Calculated properties

formula  symmetry  system  method  remark  formation energy E$_{f}$ [eV]
Zr$_{3}$TaC$_{4}$  R$\bar{3}$m, rhombohedral  neutral interstitial hydrogen atom, pure-element reservoirs, 32-atom supercell  SCAN  doubtful: it includes the strain energy of another functional's geometry  0.93
B20 CoSi  -  neutral cobalt vacancy defect, Si-rich limit, 32-atom supercell  PBE+rVV10L  doubtful: it includes the strain energy of another functional's geometry  0.20
Ge5STe4  Cm  neutral Te vacancy (site 4 of 4), 30-atom cell, from the pure elements  PBE  -  2.25
ordered GaP$_{0.5}$As$_{0.5}$  Cm, monoclinic  neutral arsenic vacancy defect (site 2 of 2), pure-element reservoirs, 32-atom supercell  r2SCAN+D3(BJ)-ATM+SOC  doubtful: it includes the strain energy of another functional's geometry  3.98
ordered PtS$_{0.4}$Se$_{1.6}$  P1, triclinic  neutral sulfur vacancy defect (site 2 of 2), pure-element reservoirs, 30-atom supercell  rev-vdW-DF2  doubtful: it includes the strain energy of another functional's geometry  2.16
LaIr$_{3}$  C2/m, monoclinic  neutral antisite iridium on the lanthanum sublattice (16-fold site), Ir-rich limit, 36-atom supercell  PET-MAD-S 1.6 (machine-learned potential)  -  1.34
InTe  P$\bar{6}$m2, hexagonal  neutral tellurium vacancy defect (site 2 of 2), Te-rich limit, 32-atom supercell  PBE+D3(BJ)  doubtful  2.19
PdPb2  I4/mcm  neutral Pb vacancy, 24-atom cell, Pb-rich  PET-OMAD-S (machine-learned potential)  -  0.91